First-principles data

| Formula | Space group | Method | DOS near EF (about ±0.2 eV) [states/eV per atom] |
|---|---|---|---|
| PbCdSnTe3 | Imm2, #44 | HSE06 | 0.057 |